DD-PBE0 on HSE06 geometries predicts that Sc on La's site in hexagonal La2O3 (P-3m1) (charge +1, spin 1/2, about Cs symmetry, nucleus: La with 7 O at 2.30 to 2.74 Å, 2.74 Å from the atom with the most spin) (remark: the isotropic part lacks core polarization) has an A_iso(¹³⁹La) of -16.1 MHz and a b(¹³⁹La) (A∥ = a_iso + 2b) of 19.7 MHz.